Calculated properties

formula  symmetry  method  superconducting temperature by isotropic Eliashberg theory [K]
Rh6BaSi4  No. 187  isotropic Eliashberg theory in r²SCAN  0.0